transition-state theory on r²SCAN+rVV10 predicts that NH3 adsorbed on a full inhibitor layer of bis(dimethylamino)dimethylsilane (bound by SiMe2(NMe2)2 + H* → SiC4H12N* + C2H7N; 2.1 per nm²) on non-crystalline SiO2 with 4.1 surface OH groups per square nanometer (1.45 nm² cell) (remark: this method missed its lab check on layers' densities and losses; one patch of a glass that a learned potential made; the slab has a lower form) has an Arrhenius E_des for intact molecular desorption at 250 °C of 0.30 eV, a log10 of the pre-exponential factor for molecular desorption in s⁻¹ at 250 °C of 15.5, a log10(k_des/s⁻¹) for molecular desorption at 150 °C of 11.9, a log10(k_des/s⁻¹) for molecular desorption at 250 °C of 12.6 and a log10(k_des/s⁻¹) for molecular desorption at 350 °C of 13.0.